Within PBEsol, Ga1 In3 Sb4 in I-42m, No. 121 is found to have a volume of 33.0 Å³ per atom.
Al1 Au4 in Cmmm, No. 65 was studied in LDA (remark: doubtful: it includes the strain energy of another functional's geometry), where its enthalpy of formation equals -0.17 eV atom⁻¹.
Within TASK, Cd2 O1 S1 Te4 Zn4 in C2, No. 5 is found to have a calculated E_g of 1.24 eV.
Nb5 Ta1 in C2/m, No. 12 was studied in r²SCAN, where its lowest optical phonon frequency at Γ (imaginary shown as negative) equals 103.9 cm-1.
Within rMGGAC, LaSeF in P63mc is found to have an effective mass of electrons of 1.52 m0.
Within DSH, CdP2 in Pna21 is found to have a calculated E_g of 2.11 eV. Experimentally, CdP2 (phase not stated) has a band gap of 1.93 eV (approximate).
Within PBEsol, B2 Cs2 O6 Zr1 in R-3m, No. 166 (remark: doubtful: it relaxed to a cell whose proportions differ from the given one's by over 8%) is found to have a lowest optical phonon frequency at Γ (imaginary shown as negative) of 69.78 cm-1, an average high-frequency dielectric constant of 3.407, a long-wavelength index of refraction (isotropic average) of 1.846 and a signed birefringence (n_ε − n_ω) of -0.188.
CaAlSnH in P3m1 was studied in mTASK, where its effective mass of electrons equals 0.27 m0.
Within r²SCAN, hcp Cd is found to have a crystal density of 8.411 g/cm3 and an average distance from the Cd site to its 12 nearest neighbors of 3.175 Å. Measurements on it find a density of 8650 kg/m³, or 8.65 g/cm³ (hcp, 293 K).
Within rSCAN, Mo1 W1 in Cmme, No. 67 is found to have a DOS near E_F (about ±0.2 eV) of 0.502 states/eV per atom and a Fermi-surface average of v_F of 7.632 10⁵ m/s.
Within r²SCAN, LaFe2C2 in I4/mmm (+1.5% biaxial strain in the (001) plane) is found to have an a of 3.492 Å, a unit-cell edge length c of 10.24 Å, a crystal density of 7.301 g/cm3, an average nearest-neighbor distance of 2.145 Å, a shortest C–X distance (X in the first shell) of 1.924 Å and a longest C–neighbour distance in the first coordination sphere of 1.924 Å.
Within PET-MAD-S 1.6 (machine-learned potential), Cd1 Mg2 O5 Zn2 in R-3m, No. 166 (uniaxial strain ε = +1.5% along [1-100]) (remark: doubtful: the result may have an error that comes from the set-up or the analysis) is found to have a mean phonon thermal conductivity κ_ph at a temperature of 300 K of 5.615 W m-1 K-1, a κ_L (⊥ c, 300 K) of 6.306 W m-1 K-1, a phonon thermal conductivity along the c-axis at 300 K of 4.232 W m-1 K-1 and a direction-averaged lattice contribution to the thermal conductivity at 300 K with every element isotopically pure of 5.695 W m-1 K-1.
Within r²SCAN+rVV10, Nb3 Se2 Te4 in P3m1, No. 156 is found to have a volume of 26.3 Å³ per atom.
Within PET-OMat-S (machine-learned potential), B1 In1 Sb2 in P-4m2, No. 115 (uniaxial strain ε = +1% along [100]) is found to have a strain energy per atom of 0.412 meV atom⁻¹ and a σ_uniaxial (tensile > 0) of 0.552 GPa.
Within PBEsol, Be1 O1 in I4/m, No. 87 (remark: without LO-TO splitting) is found to have a highest-frequency Γ mode without LO–TO splitting of 1041 cm-1. As measured, Be1 O1 (bromellite, P63mc) has a highest zone-centre phonon of 1097 cm⁻¹ (Raman).
Ga2Al2Te5Se in P1 was studied in r²SCAN, where its hole effective mass m_h* harmonically averaged over directions equals 0.486 m0, its highest phonon frequency at q = 0 for the cell used in the calculation equals 381.1 cm-1 and its formation energy referenced to the Cc phases of GaAlSe3 and GaAlTe3 equals 2.832 meV atom⁻¹.